Computed values

At the ωB97M-V//ωB97X-D3(BJ) level, the gas-phase dissociation CH3CF=CH2⁺ → CH2CFCH2⁺ + H (parent molecule: 2-fluoropropene) (remark: not checked against measurements) shows a ΔE<sub>diss</sub>(0 K) of 2.86 eV.
At the DFT-HSE06 level, a Na atom occupying a Ga lattice site (NaGa) in beta-Ga<sub>2</sub>O<sub>3</sub> (C2/m, #12) (in its lowest form at each charge) (remark: the supercell may bias an open shell's anisotropy; a charge isn't stable at this strain; not checked against measurements) shows a defect level E(-1/-2) − E<sub>v</sub>, (001) biaxial strain of -2% of 1.404 eV and a Fermi level above E<sub>V</sub> at which the stable charge state changes between -1 and -2, at -1% strain under uniaxial stress along [100] of 1.413 eV.
According to r2SCAN+rVV10//rev-vdW-DF2, the elementary step NH<sub>3</sub>* + Cl* → NH<sub>2</sub>* + HCl* on Ni/Si-terminated NiSi(111) (remark: the same calculation in rev-vdW-DF2 missed its lab check) has an activation energy relative to the separately adsorbed reactants of 1.63 eV.
According to transition-state theory on HSE06-D3(BJ)//r2SCAN+rVV10, the reaction GeH3SiH3(g) + H* → GeH3* + SiH4(g) (exchange with a surface group; the molecule's Ge atom gives one of its own H atoms to the leaving group, and takes the surface's) at a surface Ge atom next to Ge on hydrogen-terminated Si(001)-2×1 surface (2.36 nm² cell) (remark: not checked against measurements) has a log10 of the rate constant (s⁻¹) for reaction from the adsorbed state at 800 °C of 5.8 and a log10 of the rate constant (s⁻¹) for reaction from the adsorbed state at 1000 °C of 7.0.
According to transition-state theory on rev-vdW-DF2//r2SCAN+rVV10, the reaction MoO2Cl2 → MoO2Cl* + Cl* at a full inhibitor layer of 3-hexyne (bound by hexyne → C6H9* + H*; 2.6 per nm²), less one molecule per cell, on bare TiSi<sub>2</sub>(001) in the C54 phase (1.57 nm² cell, gas at 10 Pa) (remark: not checked against measurements; the slab has a lower form; with estimated vibrations) has a common logarithm of the rate coefficient for the reverse process (per second) at 400 °C of 11.2.
According to r2SCAN+rVV10, Hf<sub>0.5</sub>Zr<sub>0.5</sub>O<sub>2</sub> (polar orthorhombic Pca2₁) doped with Tm on 18.8% of the cation sublattice and charge-balanced by vacancies on 4.69% of O sites (stress-free, one quasi-random Hf13Zr13Tm6O61 cell, single domain, axis 1 the long one and 3 along the polarization as counted from fluorite) (remark: the polar phase is strongly distorted) has a clamped-ion term e33^(0) of 0.41 C/m2, an e33, ionic part of -0.90 C/m2 and an elastic stiffness coefficient C33, clamped-ion contribution of 425 GPa.
According to RPBE ΔSCF on r2SCAN+rVV10 geometries, a C atom (in CO; bonded to O, and to 3 Ru of the surface) of the adsorbed product of the step Ru(dmbd)(CO)3 → Ru(dmbd)(CO)2* + CO* (dmbd = 2,3-dimethylbutadiene) on clean Ru(0001) (coverage 0.99 per nm²) (remark: its lab check passed, but had no case like this; the product may have lower forms) has a BE(C 1s) relative to the Fermi edge with single-line experimental calibration of 284.95 eV.
According to r2SCAN on r2SCAN+rVV10 geometries, the reaction Si-O + H2S → Si-SH + H-O of one molecule with one Si-O bond in amorphous SiO<sub>2</sub> network (at one 1.64 Å bond picked for a low transition state, with the attacked Si bonded to 4 O, and the leaving O to 2 Si at an angle of 128° to the bond) (remark: the same calculation in r2SCAN+rVV10 missed its lab check on reaction energies; a learned potential made the glass) has an overall reaction energy from the free gas molecule and guest-free glass to the product (negative if downhill) of 0.52 eV.
According to one-shot HSE06 on r2SCAN+rVV10 orbitals and geometries, a free-standing HfO<sub>2</sub> slab (parent phase: tetragonal P42/nmc, orientation: (101), cation layers: 5) (indexed on a 3.6 × 3.6 × 5.2 Å cell, with 3 NH3 taken up on each face per 45 Å² cell) (remark: not checked against measurements; it may have no barrier to the lower form; sensitive to the arrangement of H; only metastable; the k-mesh can miss a band edge) has a χ (bulk CBM, two-surface average) of -0.42 eV.
According to DFT-PBEsol, anatase TiO2 with 1 Pb for Ti and 1 O vacancy in 8 formula units (lowest arrangement found, stress-free, space group Cm, the ideal anatase cell's axes a ≤ b) (remark: not checked against measurements; the anatase cell is partly reconstructed) has a lattice parameter a of 3.627 Å, a cell parameter along the b axis of 3.855 Å, a c of 10.563 Å, a unit-cell volume per formula unit (V/Z) of 36.58 Å3 and a largest deviation of α, β or γ from 90° of 7.9 degrees.
At the r2SCAN + SOC + Boltzmann transport with a constant mean free path level, HfNiAl (P-62m, #189) (r2SCAN structure) (remark: the same calculation in r2SCAN missed its lab check; so anisotropic that a polycrystal's value can lie far from the mean) shows an ordinary low-field Hall coefficient R<sub>H</sub> for B ∥ a at 295 K (negative for electrons) of 1.70 ×10⁻¹⁰ m³/C, a low-field ordinary Hall coefficient R<sub>H</sub> at 295 K for B ∥ c of 69.3 ×10⁻¹⁰ m³/C and a directional mean of the ordinary Hall coefficient for ω<sub>cτ</sub> ≪ 1 at 295 K (R<sub>H</sub> < 0 for electrons) of 24.2 ×10⁻¹⁰ m³/C.
At the LAK ΔSCF on r2SCAN geometries level, an In atom (neighbours O at 2.03, 2.04, 2.14, 2.24 and 2.34 Å; nearest metal Ga at 3.03 Å) in amorphous In-Ga-Zn-O (In:Ga:Zn = 2:1:1) (defect-free, quenched sample 6) (remark: not checked against measurements; a learned potential made the glass) shows an In 3d BE shift vs. mean In BE of the defect-free film of -0.01 eV.